crystal & case & method & outward normal displacement of As at t = 13.31 fs [angstrom] & outward normal displacement of As at t = 26.93 fs [angstrom] & outward normal displacement of As at t = 46.17 fs [angstrom] & outward normal displacement of As at t = 65.87 fs [angstrom] & outward normal displacement of As at t = 91.4 fs [angstrom] & outward normal displacement of As at t = 119.95 fs [angstrom] \\
\hline
clean In$_{0.5}$Ga$_{0.5}$As(110) surface & recoil ejection of As from the surface, kick 25° from the outward normal at a random open azimuth to the As atom, which has 2 As-In and 1 As-Ga bonds to the surface and is outermost, 1.46 nm² cell at 0 K, one trajectory after a recoil of 7.719 eV & r2SCAN molecular dynamics & 0.53 & 1.01 & 1.57 & 2.04 & 2.56 & 3.05 \\